Simulation summary

We ran DFT (r2SCAN) on Zn substituting for Co in LaRh2CoB (space group P2/m) (1 in 6) and found that its density of states within about 0.4 eV of the Fermi energy is 0.351 states/eV per atom, its spin polarisation near the Fermi level is -33.61 %, its net spin magnetic moment per cell is 2.431 μB and its largest local magnetic moment (spin contribution) is 1.331 μB.